Simulation summary

According to HSE06 (partly with r2SCAN force constants) + T-matrix and Boltzmann transport, Pt on Si's site in 3C-SiC in F-43m (charge +2, no free-carrier scattering) (remark: the same calculation in r2SCAN missed its lab check on dopants that give free carriers; the defect's scattering is probably a little low; from a small supercell, whose images affect the defect strongly) has a defect concentration for a 10% reduction in lattice thermal conductivity at 300 K of 1.7e+18 per cm³ and a defect concentration for a 50% reduction in lattice thermal conductivity at 300 K of 3.6e+19 per cm³.